orthorhombic C5 Co5 Ge1 La6 (Pmmm, orthorhombic) | DFT-r2SCAN | net spin moment: 0.00 μ_B/atom
hexagonal Mg1 Mo3 N6 V1 (P6<sub>3</sub>22, hexagonal) | DFT-r2SCAN (remark: the magnetic order is undecided) | net spin moment: 0.00 μ_B/atom
orthorhombic Mn1 Mo3 N2 (Imm2, orthorhombic) | DFT-r2SCAN | net spin moment: 0.48 μ_B/atom
Y2Mg2O5 (R-3m) | DFT-r2SCAN | net spin moment: 0.00 μ_B/atom
cubic Bi1 Na1 Po6 Sr6 Te2 (Fm-3m, cubic) | r²SCAN+rVV10 | net spin moment: 0.00 μ_B/atom
monoclinic F7 Fe3 O1 (P2/m, monoclinic) | r²SCAN+U | net spin moment: 0.00 μ_B/atom
hexagonal Mn1 O4 Pb3 (P6<sub>3</sub>/m, hexagonal) | r²SCAN+U+rVV10 | net spin moment: 0.00 μ_B/atom
AgFe4F14 (P-1) | r²SCAN+U | net spin moment: 0.00 μ_B/atom